First-principles data

CrNi₅ [P-62m, #189], Mn at the Ni position (next to 3 Cr and 9 Ni), 1 in 30 by DFT-PBEsol (remark: doubtful) => ΔE_sub 0.08 eV
AuGeAs₂ [I-42d, #122], Ag at the Au position, 1 in 8 by DFT-PBEsol => electronic density of states near the Fermi level (within about 0.4 eV) 0.413 states/eV per atom
Sn₃Ge₇Si₂ [P3m1, #156], neutral Ge-on-Sn antisite (next to 1 Si and 3 Sn), 36-atom cell by DFT-r2SCAN => average outward displacement of the defect's nearest neighbors -0.149 Å, maximum host-atom displacement 0.162 Å
Sc₃In₃AlN₇ [R3m, #160], neutral Al-on-Sc antisite (site 3 of 3), 42-atom cell, from the pure elements by r2SCAN+SOC => ΔEf 2.11 eV
Sr₂NiZn₂P₃ [P6₃/mmc, #194], Ba at the Sr position, 1 in 12 by DFT-PBEsol => ΔE_sub 0.30 eV
ordered PtS₀.₅Se₁.₅, As at the Se position (site 2 of 2) in a sheet, 1 in 12 by mTASK (remark: doubtful) => E_vac − EF 5.46 eV
ZrNbIr₁₀ [C2/m, #12] by DFT-HSE06 => vt (polycrystal) 3.225 km s⁻¹, Debye temperature from elastic constants 435.2 K
NiZnAs [F-43m, #216], Mg at the Zn position, 1 in 8 by MS-PBEl (remark: doubtful: it includes the strain energy of another functional's geometry) => ΔE_sub -0.43 eV
TiRu₃Al₂ [P4/mmm, #123], (101) facet, 11.4 Å film by DFT-r2SCAN => surface formation energy 2.72 J/m2
BaPtAl₂ [Cmcm, #63], (001) facet, 7.3 Å film by rev-vdW-DF2 (remark: doubtful) => electronic density of states near the Fermi level (within about 0.2 eV) 0.732 states/eV per atom
TaIrRh [P6₃/mmc, #194], (10-10) facet, 7.6 Å film by vdW-DF2 (remark: doubtful: it includes the strain energy of another functional's geometry) => surface formation energy 1.83 J/m2
Ti₈AlSb₂ [C2/m, #12] by DFT-r2SCAN => theoretical energy band gap 0.00 eV
Ge [P43212], Mn substituting for Ge (site 1 of 2), 1 in 48 by PBEsol0 => net spin magnetic moment per cell 3 Bohr magnetons, max. atomic spin moment ms 3.994 Bohr magnetons
Pd₃CuZn [Cmcm, #63], (010) facet, 8.3 Å film by DFT-HSE06 => E_vac − EF 4.89 eV
La₄Y₄BiSb₃ [I4mm, #107] by HISS => electronic density of states near the Fermi level (within about 0.4 eV) 0.618 states/eV per atom, mixing enthalpy with respect to P4/nmm LaYBi and P4/nmm LaYSb 1.189 meV/atom
MgGeO3, (110) film, about 8 Å thick by HISS => theoretical energy band gap 4.60 eV